Simulation summary

| Crystal | Symmetry | Case | Method | Remark | Result |
|---|---|---|---|---|---|
| Ni4Sn3Sb9 | Cm | neutral Ni vacancy | r2SCAN | - | change of the net moment by a vacancy 0.00 μB |
| Ni5Mo7O26 | P2 | - | r2SCAN+U+rVV10 | - | density 5.12 g/cm³ |
| CaTl3 | Pm-3m | - | PBEsol | - | shear modulus 16 GPa; Young's modulus 43 GPa |
| La11Ni8Sb11 | C2 | - | r2SCAN+rVV10 | - | bulk modulus 77 GPa |
| Dy15Mg2I16Cl31 | P1 | - | optB86b-vdW | - | volume 33.6 Å³/atom |
| Sr4AgO6 | P-1 | - | r2SCAN | - | volume 15.4 Å³/atom |
| BaAg2SiSeS3 | Cm | - | r2SCAN+rVV10 | - | volume 23.4 Å³/atom |
| LiPr4CuO8 | Cmmm | neutral oxygen vacancy defect (VO), μ_O at the O-rich limit | r2SCAN | - | formation energy 0.79 eV |
| K2InNbO5 | Ima2 | - | HSE06 | - | theoretical band gap 4.46 eV |
| BaSiN2 | Cmce | - | r2SCAN | - | bulk modulus 103 GPa |
| wurtzite BeS | P63mc | - | HSE06+D3 | - | volume 13.8 Å³/atom |
| LiAgVO3(OH) | P21 | (11-2) surface | r2SCAN+rVV10 | - | surface energy 0.57 J/m2 |
| Dy6Ni16Al7 | Fm-3m | - | r2SCAN | 4f moments left out | magnetic moment 0.03 μB/atom |
| CoCuAl2 | Fm-3m | neutral cobalt vacancy defect (VCo), μ_Co at the Co-rich limit | r2SCAN | - | formation energy 0.41 eV |
| RuTeS | Pbca | neutral Te vacancy, Te-rich | r2SCAN+rVV10 | - | formation energy 3.93 eV |
| NbMnSi | P-62m | - | SCAN | - | theoretical band gap 0.00 eV |